First-principles data

| Crystal | Space group | Functional | BEEF-vdW hydrogen adsorption energy E_ads [eV] | E_ads of CH3 (BEEF-vdW) [eV] | ΔE_H* − ΔE_CH3* (BEEF-vdW) [eV] |
|---|---|---|---|---|---|
| (001)-oriented MoGeSb surface | No. 129 | BEEF-vdW, on RPBE's structures | -0.01 | 0.83 | -0.85 |